Calculated properties

compound; case; functional; result
cubic BN; complex of C substituting for N and Mg substituting for B, charge -1, spin 1/2, about C3v symmetry, nucleus: B with 1 C at 1.54 Å and 3 N at 1.57 to 1.58 Å, 1.54 Å from the atom with the most spin, mean of 3 alike; r2SCAN on HSE06 geometries; "quadrupole coupling eQVzz/h of ¹¹B -1.46 MHz; net spin on the atom (in its Voronoi cell) -0.003 electrons"
diamond (C); complex of a substitutional B atom and a substitutional B atom, charge -1, spin 1/2, about D3d symmetry, nucleus: B with 3 C at 1.56 Å and 1 B at 1.77 Å, part of the defect and with the most spin, mean of 2 alike; HSE06; "quadrupole coupling eQVzz/h of ¹¹B 2.04 MHz; field-gradient asymmetry η 0.00; net spin on the atom (in its Voronoi cell) 0.310 electrons; net s spin on the atom (in its PAW sphere) 0.016 electrons; net p spin on the atom (in its PAW sphere) 0.224 electrons"